HfO<sub>2</sub> (Pca2<sub>1</sub>), Si replacing Hf, lowest-energy configuration for each charge state / DD-r2SCAN (remark: the supercell may bias an open shell's anisotropy; not checked against measurements) / ∂E^f/∂ε<sub>biax</sub>, (001) plane, tensile ε > 0, q = -1, E<sub>F</sub> = VBM: -74 meV/% / dE_f/dε (uniaxial stress ∥ [100], tensile ε > 0, q = -1, E<sub>F</sub> = E<sub>VBM</sub>): -2 meV/%
theta-Al<sub>2</sub>O<sub>3</sub>, oxygen–aluminum divacancy (Va<sub>O</sub>–Va<sub>Al</sub>), lowest-energy configuration for each charge state / DD-r2SCAN (remark: the supercell may bias an open shell's anisotropy; not checked against measurements) / ∂E^f/∂ε<sub>biax</sub>, (001) plane, tensile ε > 0, q = +1, E<sub>F</sub> = VBM: 70 meV/% / dE_f/dε (uniaxial stress ∥ [100], tensile ε > 0, q = +1, E<sub>F</sub> = E<sub>VBM</sub>): -2 meV/%
low quartz (SiO<sub>2</sub>), Cu replacing Si, lowest-energy configuration for each charge state / DD-r2SCAN (remark: the supercell may bias an open shell's anisotropy; a doubtful electronic state; not checked against measurements) / strain derivative of the formation energy in charge state 0 under tensile biaxial strain in the (001) plane: -29 meV/% / dE_f/dε for uniaxial stress ∥ [100] (ε > 0 in tension, q = 0, min. over orientations): -21 meV/% / strain sensitivity of the defect formation energy under [100] uniaxial tensile stress, signed maximum over orientations (q = 0): 5 meV/%